Simulation summary

* monoclinic HfO2 (P21/c, monoclinic), Ba replacing Hf adjacent to Lu replacing Hf: DFT-HSE06 metastable trap level Et − Ev (2-/3-) 1.89 eV, metastable trap depth Ec − Et (2-/3-) 3.80 eV
* α-quartz SiO2, C replacing Si adjacent to an O vacancy: DFT-HSE06 (remark: C_Si–v_O(+2) may not be converged) metastable trap level Et − Ev (2+/+) 4.25 eV, metastable trap depth Ec − Et (2+/+) 3.53 eV
* alpha-Al2O3 (R-3c), Ge on Al's site next to Mg on Al's site: DFT-r2SCAN metastable trap level Et − Ev (0/-) 5.64 eV, metastable trap level Et − Ev (-/2-) 4.96 eV
* monoclinic ordered Hf0.5Zr0.5O2 (Pc, monoclinic), Al replacing Zr adjacent to Sr replacing Hf, ordered alloy: DFT-r2SCAN (remark: the host may rearrange around Al_Zr–Sr_Hf(-1)) metastable trap level Et − Ev (-/2-) 1.10 eV
* hexagonal GaN, C replacing N adjacent to the Ga self-interstitial: DFT-r2SCAN metastable trap level Et − Ev (2+/+) 1.84 eV, metastable trap level Et − Ev (+/0) 1.92 eV
* monoclinic ZrO2 (P21/c, monoclinic), Mg replacing Zr adjacent to Nb replacing Zr: DFT-r2SCAN metastable trap level Et − Ev (0/-) 0.20 eV
* monoclinic Ga2O3, Al replacing Ga adjacent to an O vacancy: DFT-HSE06 metastable trap level Et − Ev (+/0) 2.19 eV, metastable trap depth Ec − Et (+/0) 1.99 eV